Simulation summary

| Compound | Symmetry | Case | Theory | Remark | Result |
|---|---|---|---|---|---|
| isolated Mo adatom on a pseudomorphic Ru monolayer on W(110) | - | - | transition-state theory on RPBE with PBEsol's prefactor | not checked against measurements; the clean slab's structure differs between functionals; the added element's arrangement is assumed; the prefactor is assumed, and may be tenfold off | Γ_ex per path for adatom exchange with a surface atom at 25 °C 5.2 s⁻¹; Γ_ex per path for adatom exchange with a surface atom at 100 °C 1300 s⁻¹; Γ_ex per path for adatom exchange with a surface atom at 250 °C 660000 s⁻¹; Γ_ex per path for adatom exchange with a surface atom at 400 °C 2.1e+07 s⁻¹ |
| reaction SiH3N(CH3)2* → SiH2N(CH3)2* + H* on Co/Si-terminated CoSi(100) precovered with 1.9 (Cp) per nm² | - | 1.56 nm² cell | optB88-vdW//rev-vdW-DF2 | the same calculation in rev-vdW-DF2 missed its lab check on clean surfaces' barriers; it may split as it lands | activation energy from the adsorbed reactant 0.06 eV |
| single molybdenum adatom on Al(111) whose surface layer is a quarter Mg | - | - | r2SCAN+rVV10 | not checked against measurements; the adatom is metastable, as it's lower once it enters or rearranges the surface; functionals disagree on its spin; the added element's arrangement is assumed | E_d (hopping, easiest direction) 0.611 eV |
| interstitial H near the interface of pseudomorphic Ge on Si(001) | - | 4.1 Å into the Si from interface 1, bonded to 2 Si at charge +1, bonded to 1 Si at charge -1 | HSE06 | one site in one model; one charge is only metastable; its depth differs with its charge; this method missed its lab check | trap energy E_T − E_V for the +1/0 transition, referenced to the Ge valence band -0.02 eV; energy from the +1/0 defect level up to the conduction band minimum of germanium 0.46 eV; trap energy E_T − E_V for the +1/0 transition, referenced to the Si valence band 0.95 eV; energy from the +1/0 defect level up to the conduction band minimum of silicon 0.18 eV; trap energy E_T − E_V for the +1/-1 transition, referenced to the Ge valence band -0.18 eV; energy from the +1/-1 defect level up to the conduction band minimum of germanium 0.62 eV |
| HCl* → Cl* + H* on Al/Ru-terminated RuAl(110) | - | - | rev-vdW-DF2 | the saddle is mainly another motion than the bond's breaking | TS Cl···H distance (bond cleavage) 1.32 angstrom; abs(ν_imag) at the TS, rigid slab 244 1/cm; transition-state net Bader charge of the adsorbate 0.00 e; ZPE correction to E_a,fwd -0.03 eV |
| the reaction Rh(EtCp)(cod)* + O* → Rh(cyclo[CH2CH2CHCHCH2CHCHCH])(EtCp)* + OH* on Rh(111) precovered with 7.6 O per nm² | - | 1.57 nm² cell, cod: 1,5-cyclooctadiene | RPBE//rev-vdW-DF2 | includes a transfer of charge that depends on the cell, and is probably overstated; the layer has a lower arrangement that the search missed; the layer rearranges into a higher form than its reference, and a lower one may exist; the search may have missed a lower arrangement of the layer | energy barrier measured from the isolated adsorbed reactants 0.89 eV |
| OH-terminated α-cristobalite SiO2(101) with 4.9 single Si-OH groups per nm² | - | band of the O-H stretch of weakly hydrogen-bonded OH bonded to Hf and Si (one mode per cell) at the reacting site after the step Ga-O-H* + HfCl4 → Ga-O-HfCl3* + HCl (earlier: GaMe3 binds at O-H and loses Me as CH4, then H2O replaces the grafted group's Me with OH, releasing CH4 (twice)), 1.6 nm² cell | GGA-PBEsol | not checked against measurements; another conformer than in r2SCAN+rVV10; the product may have lower forms; rough, from few k-points | in-plane IR intensity per cell (x + y) 330 km/mol |
| non-crystalline In–Ga–Zn oxide with [In]:[Ga]:[Zn] = 5:1:6 | - | O atom (bonded to 1 In and 3 Zn; 3.28 Å from the defect) at an O vacancy (charge +2; the missing O was bonded to 1 In, 1 Ga and 2 Zn; nearest metals Zn at 1.9 Å, Zn at 2.2 Å, Ga at 2.4 Å, In at 2.6 Å and Zn at 3.1 Å) | r²SCAN | not checked against measurements; a learned potential made the glass; without the cell's charged background, about 0.2 eV higher per unit of positive charge; with the core hole its sign may differ | initial-state chemical shift of the O 1s binding energy from its mean in the defect-free film -0.15 eV; ΔE_B(O 1s, initial state) with respect to the same site in the defect-free cell -0.16 eV |
| cubic AlIr | Pm-3m | Fe diffusion by exchange with a vacancy, on Al's site, paired with a vacancy of Al | r²SCAN | - | Bader charge on Fe in the most stable configuration 0.85 e; Fe magnetic moment in the lowest-energy configuration 3.29 μB; ΔV_rel (ground state) -6.9 Å³; minimum Fe-Ir distance in the ground state 2.59 angstrom; minimum Fe-Al distance in the ground state 2.97 angstrom |
| RuCl(CO)3* dissociation into RuCl(CO)2* and CO* on Ru(0001) | - | - | harmonic transition-state theory on rev-vdW-DF2 | this method missed its lab check on barriers; a ligand is bound by another atom than usual; an earlier saddle may be higher | decadic logarithm of the forward rate coefficient in s⁻¹ at 200 °C 7.8; decadic logarithm of the forward rate coefficient in s⁻¹ at 300 °C 9.0; decadic logarithm of the forward rate coefficient in s⁻¹ at 400 °C 9.8 |
| S-covered Au(100) at a coverage of 11.9 S atoms/nm², starting from the clean surface | - | reaction H2S(g) → S(surface) + H2(g), 1.34 nm² cell | r2SCAN+rVV10 | this method missed its lab check; a rebuilt layer, which a real surface needn't reach | mean energy of reaction for building up this coverage from zero -0.13 eV |
| interstitial Ru in amorphous Sc2O3 | - | charge 0, mean over cells' lowest sites | r2SCAN+rVV10 on r2SCAN geometries | not checked against measurements; a learned potential made the glass | solution energy with respect to elemental bulk Ru 3.31 eV; solution energy relative to an isolated Ru atom -3.36 eV |
| O interstitial (O_i) near the interface, o-HfO2(100) on a-SiO2 | - | 4.8 Å into the amorphous SiO2 from interface 1, bonded to 2 Si at charge 0, bonded to 2 Si at charge -2 | r²SCAN | one site in one model; the defect moves or rebonds away from this site; its depth differs with its charge; the same calculation in HSE06 missed its lab check | effective electron correlation energy, U_eff, of the defect in charge state -1 -0.44 eV |
| zinc-blende indium monoarsenide | - | point defect Pb_{In}, charge +1, no free-carrier scattering, 1e20 defects/cm³ | HSE06 (partly with r2SCAN force constants) + T-matrix and Boltzmann transport | the same calculation in r2SCAN missed its lab check on dopants that give free carriers; the defect's scattering is probably a little low | suppression of the phonon thermal conductivity at 300 K 31 %; increase in thermal resistivity at 300 K 17 m K/kW |
| Mo(CH2CHCHCH2)2(CH2CHCHCH)* dissociation into Mo(CH2CHCHCH2)2* and CH2CHCHCH* on Mo(110) | - | - | harmonic transition-state theory on optB88-vdW//rev-vdW-DF2 | the same calculation in rev-vdW-DF2 missed its lab check on barriers | decadic logarithm of the forward rate coefficient in s⁻¹ at 200 °C -7.0; decadic logarithm of the forward rate coefficient in s⁻¹ at 300 °C -3.4; decadic logarithm of the forward rate coefficient in s⁻¹ at 400 °C -0.9; log₁₀(k_−1/s⁻¹), reverse step, per site with θ = 1 for each reacting adsorbate, T = 300 °C -3.0 |
| P-for-Mo substitution at the coincidence interface of Ru(0001) on tetragonal MoSi2(110) | - | one solute atom per 1.24 nm², matched at 7:19 surface cells, rotated by 4.2°, Ru strained by 1.6% and 1.3% | r²SCAN | not checked against measurements; an idealized interface, with no sites tried inside the Ru; the conductor would break within itself first | ΔE_seg (substitutional in bulk MoSi2 → Ru fracture surface, negative means binding) -6.65 eV |